{"formula": "amorphous SiO2 surface bearing 4.1 OH groups per nm²", "case": "reaction O-H* + RuCp2 → O-Ru(C5H5)* + CpH (RuCp2 = bis(cyclopentadienyl)ruthenium), 1.45 nm² cell, gas at 10 Pa", "xc": "transition-state theory on ωB97M-V//r2SCAN+rVV10", "remark": "r2SCAN+rVV10 missed its lab check on sticking probabilities; includes a surface proton's move; one patch of a glass that a learned potential made; the adsorbed and transition states count from slightly different forms of the surface; the reference surface relaxed to a lower form; the slab has a lower form", "log10(r_net / s⁻¹) per site at 150 °C, competing reactions neglected": -13.9, "log10(r_net / s⁻¹) per site at 250 °C, competing reactions neglected": -10.4, "log10(r_net / s⁻¹) per site at 350 °C, competing reactions neglected": -8.1, "log10(r_net / s⁻¹) per site at 450 °C, competing reactions neglected": -6.8}
{"formula": "a-Si3N4 surface bearing 4.3 NH2 groups and 4.3 NH groups per nm²", "case": "reaction N-H* + HfCpCl3 → N-Hf(C5H5)Cl2* + HCl (HfCpCl3 = trichloro(cyclopentadienyl)hafnium) at a full inhibitor layer of acetic acid (bound by AcOH + NH2* → C2H3O2* + NH3; 4.3 per nm²), 1.16 nm² cell, gas at 10 Pa", "xc": "transition-state theory on optB88-vdW//r2SCAN+rVV10", "remark": "not checked against measurements; its edge-sharing tetrahedra may be unusually reactive; one patch of a glass that a learned potential made; the slab has a lower form; with estimated vibrations", "log10(r_net / s⁻¹) per site at 150 °C, competing reactions neglected": -11.7, "log10(r_net / s⁻¹) per site at 250 °C, competing reactions neglected": -10.2, "log10(r_net / s⁻¹) per site at 350 °C, competing reactions neglected": -9.1}